Computed values

optB88-vdW run on B20 RhSn(001) surface, 10.3 Å slab (remark: doubtful: it includes the strain energy of another functional's geometry) finished: surface energy = 0.93 J/m2
LDA run on PbFCl-type calcium hydride bromide finished: computed band gap = 3.41 eV
PBEsol run on ordered Ge0.25Si0.75O2 (P2/m), Ga(Si) defect (site 1 of 2), 1/12 substitution finished: lattice constant a = 4.270 Å, lattice constant b = 2.748 Å, lattice constant c = 8.566 Å, mean distance from the doped site to its 6 nearest neighbours = 1.925 Å, change in volume per atom = 1.729 %
MACE-MPA-0 (machine-learned potential) run on ZnSiO3 (zinc metasilicate) (R32) finished: energy of formation = -2.16 eV/atom; vs measured: ZnSiO3 (phase not stated): formation enthalpy = -1260 kJ/mol (298 K)